Calculated properties

Compound	Symmetry	Theory	Size of the longitudinal piezoelectric coefficient d along c [pC/N]
LaBiFe₂O₆	R3, rhombohedral	r2SCAN+U, for one domain at 0 K	17.7